First-principles data

* BaMg₂Cu (#160): MS-PBEl (remark: doubtful: it includes the strain energy of another functional's geometry) E_form 0.0 eV per atom
* Zr₃Sn (#63): DFT-HSE06 lowest optical-branch frequency at the BZ center (negative for an imaginary mode) 94.86 cm⁻¹
* TiSi₃C₄ (#156), +0.8% uniaxial strain along [1-100]: GFN1-xTB (tight binding) strain energy 0.663 meV atom⁻¹, uniaxial stress (tension positive) 2.357 GPa
* BaPO₃ (#225): DFT-r2SCAN mean atomic volume 12 Å3/atom